First-principles data

compound	case	theory	remark	⁶⁷Zn C_Q [MHz]
amorphous InGaZnO₄ quenched at 270 K/ps	Zn atom (bonded to 4 O; 3.55 Å from the defect) at an O vacancy (charge +2; the missing O was bonded to 1 In and 2 Zn; nearest metals Zn at 2.6 Å, Zn at 2.7 Å, In at 3.1 Å, Zn at 3.5 Å and Ga at 3.6 Å)	HSE06 on r2SCAN geometries	such values missed their lab check; a learned potential made the glass; includes a lasting rearrangement of the glass	24.4